Computed values

layer of atomic O on the ferromagnetic Co(0001) surface, 4.2 O atoms/nm²; RPBE on rescaled rev-vdW-DF2 geometries (remark: the same calculation in rev-vdW-DF2 missed its lab check on pure metals); per-O average adsorption energy relative to gaseous H₂O minus gaseous H₂, negative if exothermic 0.07 eV